With optB88-vdW//rev-vdW-DF2, we obtain for transfer of CH₂CHCH from adsorbed Ru(CH₂CHCH) to the Ru(0001) surface, leaving a Ru adatom (remark: the same calculation in rev-vdW-DF2 missed its lab check) an activation energy from the adsorbed reactant of 0.26 eV.

Calculations on the reaction CCHCHCCCO* → CCHCHCC* + CO* on Mo(111) with RPBE//rev-vdW-DF2 (remark: the barrier may be too low, as DFT didn't follow the whole path) yield an activation energy from the adsorbed reactant of 0.62 eV.